We ran DFT (PBEsol) on the titanium iron gallium carbide Ti5Fe2GaC5 (No. 123) and found that its highest magnetic moment on any atom is 1.74 μ_B, its magnetization is 0.00 T, its abs(P(EF)) is 0.00 % and its energy change from FM to the most stable non-FM ordering is -20 meV per magnetic atom.